{"formula": "monoclinic hafnium oxide", "sg": "P2₁/c", "case": "Ni interstitial defect (Niᵢ), charge +3, spin 1/2, about C1 symmetry, nucleus: Ni with 4 O at 1.83 Å and 2 Hf at 2.56 to 2.61 Å, part of the defect and with the most spin", "xc": "HSE06 hybrid DFT", "remark": "not checked against measurements", "quadrupole coupling eQVzz/h of ⁶¹Ni [MHz]": 44.9, "field-gradient asymmetry η": 0.18}
{"formula": "4H-silicon carbide", "case": "Ni interstitial defect (Niᵢ), 4H polytype, charge +2, spin 1, about C3v symmetry, nucleus: Ni with 6 C at 2.08 to 2.26 Å and 6 Si at 2.15 to 2.56 Å, part of the defect and with the most spin", "xc": "r2SCAN on HSE06 geometries", "remark": "not checked against measurements", "quadrupole coupling eQVzz/h of ⁶¹Ni [MHz]": 0.25}